| crystal | system | method | remark | result |
|---|---|---|---|---|
| amorphous In-Ga oxide (In:Ga = 1:1) | In atom (bonded to 7 O; to 6 O without the defect; 2.53 Å from the defect) at interstitial H (charge -1; as a hydroxyl; nearest metals Ga at 2.5 Å, Ga at 2.5 Å, Ga at 2.5 Å, In at 2.5 Å and Ga at 3.1 Å) | LAK on r2SCAN geometries | such values missed their lab check, which had only other elements; a learned potential made the glass; metals trap two of the electrons, and in HSE06 such forms are almost never as stable as charge +1; includes a lasting rearrangement of the glass | quadrupole coupling C_Q of ¹¹⁵In 316 MHz |
| gaseous SiF2(OSiH3)⁺ | singlet, cation of: difluoro(siloxo)silicon | ωB97X-D3(BJ) | - | Hirshfeld charge on the central Si atom 1.03 e; Hirshfeld charge on each F atom -0.08 e; Hirshfeld charge on the siloxo ligand 0.14 e |
| amorphous SiO2 with 4.1 OH per 100 Å² of surface | (1,3-cyclohexadiene)(p-cymene)ruthenium adsorbed, 1.45 nm² cell | transition-state theory on r2SCAN+rVV10 | not checked against measurements; one patch of a glass that a learned potential made; the slab has a lower form | Arrhenius activation energy of molecular desorption (250 °C) 1.14 eV; log10 of the prefactor of molecular desorption in s⁻¹ (250 °C) 19.0; log10 of the rate constant of molecular desorption in s⁻¹ (150 °C) 5.4; log10 of the rate constant of molecular desorption in s⁻¹ (250 °C) 8.0; log10 of the rate constant of molecular desorption in s⁻¹ (350 °C) 9.8; log10 of the rate constant of molecular desorption in s⁻¹ (450 °C) 11.0 |
| amorphous InGaO_x (In/Ga = 2/1) | O atom (bonded to 3 In and 1 Ga at 2.07 to 2.27 Å), defect-free, quenched sample 2 | LAK on r2SCAN geometries | such values missed their lab check; a learned potential made the glass | quadrupole coupling C_Q of ¹⁷O -3.17 MHz |
| a-InGaZnO (In:Ga:Zn = 2:1:2) | 28 In atoms, defect-free, quenched sample 4 | r2SCAN | such values missed their lab check, which had only other elements; a learned potential made the glass | mean size of the quadrupole coupling C_Q of ¹¹⁵In (over all) 191 MHz; mean size of the quadrupole coupling C_Q of ¹¹⁵In (over the 14 bonded to 5 O) 201 MHz; mean size of the quadrupole coupling C_Q of ¹¹⁵In (over the 13 bonded to 6 O) 181 MHz |
| ferroelectric Pca2_1 Hf0.5Zr0.5O2(001) film sandwiched between Ti-terminated TiC(111) electrodes under short-circuit conditions | 8 cation planes thick, ordered alloy, rock-salt TiC strained to fit the film, abrupt single-domain model, polarization counted from cubic fluorite | LDA on r2SCAN+rVV10 geometries | not checked against measurements; the film became distorted at an interface | out-of-plane electric field in the film (negative if it opposes the polarization) -1.0 MV/cm |
| gas-phase dissociative ionization e⁻ + Hf(NMe2)3(OMe) → Hf(NMe2)3 + OCH3⁺ (rearranged) + 2 e⁻ | - | B2GP-PLYP-D3(BJ)//ωB97X-D3(BJ) | not checked against measurements | thermochemical threshold energy at 0 K 12.53 eV |
| substitutionally doped 2H-MoS2 (P63/mmc, V on Mo, site fraction 12.5%, N_V = 2.3×10²¹ cm⁻³) | bulk layered crystal, periodic array of neutral dopants, at the undoped r2SCAN+rVV10 lattice, no spin-orbit coupling | TASK on r2SCAN+rVV10 geometries | not checked against measurements | shift on doping of the lowest level into which the valence band edge splits -0.755 eV; spectral weight of the lowest level into which the valence band edge splits 10 %; shift on doping of the second-lowest level into which the valence band edge splits 0.272 eV; spectral weight of the second-lowest level into which the valence band edge splits 90 % |